First-principles data

crystal & symmetry & case & method & remark & result \\
\hline
β-silicon nitride & P6_3/m & Mg replacing Si adjacent to Ti replacing Si, spin-polarized, total moment 0 μB at charge state 0 and 1 μB at charge state -1, not the lowest-energy structure but a metastable one at charge state -1 & DFT-HSE06 & one vibration describes it poorly; from an extrapolated curve; such barriers missed their lab check, and real ones can be far lower & hole capture barrier from Marcus theory (initial charge state -1) 0.17 eV \\
zincblende gallium arsenide & F-43m & F replacing As, total spin moment of 0 μB in the +2 charge state and 1 μB in the +1 charge state & DD-r²SCAN & one charge is never the lowest (negative U); other motions may carry the capture; such barriers missed their lab check, and real ones can be far lower & Marcus barrier for electron capture in charge state +2 0.02 eV \\
monoclinic hafnium oxide & P2_1/c & Mg replacing Hf adjacent to Ti replacing Hf, total spin moment of 0 μB in the -2 charge state and 1 μB in the -3 charge state & DFT-r2SCAN & the pair isn't bound at some charges; the host also self-traps holes; such barriers missed their lab check, and real ones can be far lower & hole capture barrier from Marcus theory (initial charge state -3) 2.50 eV \\